Calculated properties

A neutral magnesium vacancy (site 1 of 3) in Mg₅Ag₄Cu (P4/mmm) (40-atom supercell) was studied in DFT-r2SCAN, where its mean outward shift of the defect site's first shell of neighbours equals -0.173 Å and its largest shift of a host atom equals 0.173 Å.
Within DFT-r2SCAN, neutral antisite gallium on the zinc sublattice in LiZn₂GaSe₄ (I4̄2m) (40-atom supercell) is found to have a mean outward shift of the defect site's first shell of neighbours of 0.083 Å and a largest shift of a host atom of 0.083 Å.
A neutral arsenic vacancy in Ca₂MgPAs (Cmc2₁) (30-atom supercell) was studied in DFT-r2SCAN, where its mean outward shift of the defect site's first shell of neighbours equals 0.021 Å and its largest shift of a host atom equals 0.145 Å.
Within DFT-r2SCAN, neutral antisite palladium on the tellurium sublattice in PdCr₂Te₄ (I4₁/amd) (28-atom supercell) is found to have a mean outward shift of the defect site's first shell of neighbours of -0.021 Å and a largest shift of a host atom of 0.110 Å.
Neutral antisite indium on the arsenic sublattice in In₂AsBi (P4̄m2) (32-atom supercell) was studied in DFT-r2SCAN, where its mean outward shift of the defect site's first shell of neighbours equals 0.108 Å and its largest shift of a host atom equals 0.263 Å.
Within DFT-r2SCAN, a neutral Hf vacancy (next to 6 C) in Hf3Zr3C4N2 (P-3m1) (36-atom cell) is found to have a mean outward shift of the defect site's first shell of neighbours of 0.129 Å and a largest shift of a host atom of 0.130 Å.
Within DFT-r2SCAN, a neutral As-on-Sb antisite (site 2 of 3) in Al5As2Sb3 (R3m) (40-atom cell) is found to have a mean outward shift of the defect site's first shell of neighbours of -0.133 Å and a largest shift of a host atom of 0.139 Å.
A neutral Te vacancy (site 3 of 4) in MgCd5S2Te4 (Cm) (24-atom cell) was studied in DFT-HSE06, where its mean outward shift of the defect site's first shell of neighbours equals -0.086 Å and its largest shift of a host atom equals 1.199 Å.
Within DFT-r2SCAN, a neutral In vacancy in InAlBSb3 (Imm2) (30-atom cell) is found to have a mean outward shift of the defect site's first shell of neighbours of -0.370 Å and a largest shift of a host atom of 0.510 Å.
Within DFT-r2SCAN, a neutral P vacancy (site 1 of 2) in Ga4NP2As (Pm) (32-atom cell) is found to have a mean outward shift of the defect site's first shell of neighbours of -0.159 Å and a largest shift of a host atom of 0.417 Å.
Within DFT-r2SCAN, a neutral Si vacancy (site 3 of 6) in SnSi6CGe6 (P1) (28-atom cell) (remark: doubtful: the result may have an error that comes from the set-up or the analysis) is found to have a mean outward shift of the defect site's first shell of neighbours of 0.491 Å.
Within DFT-r2SCAN, neutral antisite carbon on the nitrogen sublattice (site 1 of 3) in Nb₅MoC₃N₃ (P3m1) (48-atom supercell) is found to have a mean outward shift of the defect site's first shell of neighbours of -0.012 Å and a largest shift of a host atom of 0.015 Å.